Computed values

Crystal & Symmetry & Functional & Volume [Å3/atom] \\
\hline
rhombohedral PbMg(CO3)2 & R-3, #148 & r2SCAN meta-GGA & 11.6 \\
tetragonal TiNi4Si2 & P42/mnm, #136 & r2SCAN meta-GGA & 11.9 \\
orthorhombic Sc4N2Te3 & Pnma, #62 & r2SCAN meta-GGA & 22.7 \\
orthorhombic Hf3CoIr2 & Cmmm, #65 & r2SCAN meta-GGA & 17.0 \\